Computed values

| crystal | system | theory | remark | ⁶⁷Zn quadrupolar coupling constant C_Q [MHz] |
|---|---|---|---|---|
| amorphous InGaZnO$_{4}$ with a low mass density of 5.24 g cm⁻³ | Zn atom (bonded to 5 O; 2.73 Å from the defect) at interstitial H (charge -1; as H on metal; nearest metals Ga at 1.5 Å, Zn at 2.7 Å, Ga at 2.8 Å, Ga at 3.0 Å and In at 3.0 Å) | LAK on r²SCAN geometries | such values missed their lab check; a learned potential made the glass; usually not the lowest form at this charge | -21.1 |